Calculated properties

compound; symmetry; case; theory; atomic volume [Å³ per atom]
SnCu2Cl6; R3, rhombohedral; -; HSE06+D3(BJ); 22.5
WMoSi2C4; P3m1; +1% uniaxial strain along [0001]; HSE06; 11.4
GaZn2Sc; P4/mmm, tetragonal; -; PET-OMat-S (machine-learned potential); 16.9
In3Ge2Bi2; C2/m, monoclinic; -; LDA; 26.5
SrBaPBr; R3m, rhombohedral; -; PBEsol; 33.2
CuAuSc; Cmcm, orthorhombic; -; PET-OMat-S (machine-learned potential); 17.6
L12 Al3Ti; -; +1% uniaxial strain along [110]; revTPSS; 15.5
Al9HfTa2; Fmmm, orthorhombic; -; r²SCAN; 16.1
AlCo2La2; Immm, orthorhombic; -; PBEsol; 19.6
B7P2N3Sb2; R3m, rhombohedral; -; PET-MAD-S 1.6 (machine-learned potential); 10.9
In4N3As; Pmm2, orthorhombic; -; GFN1-xTB (tight binding); 19.1
Si2Ge3C; Imm2; -; HSE06; 17.8